SCAN+rVV10 run on Zr₂TiVAs₂ (Immm) finished: mean atomic volume = 17.0 Å^3/atom